{"compound": "Mg5Y", "space_group": "Cmmm", "system": "+1.2% shear strain between [001] and [100]", "method": "HSE06", "density of states within about 0.2 eV of the Fermi level [states/eV per atom]": 0.457, "energy relative to the unstrained cell [meV/atom]": 0.387, "shear stress [GPa]": 0.415}